We ran r2SCAN meta-GGA on HfSn2SiO8 (space group Pmmm, orthorhombic) (biaxially strained by +1% in the (001) plane) and found that its harmonic mean of the directional hole effective masses is 2.046 m_e, its E_strain is 4.041 meV/atom and its avg. in-plane stress (+ = tension) is 6.078 GPa.
We ran PBE+D3(BJ) on AgGaSSe (space group P-6m2, hexagonal) and found that its frequency of the lowest Γ-point optical mode (negative values denote imaginary frequencies) is -27.29 1/cm.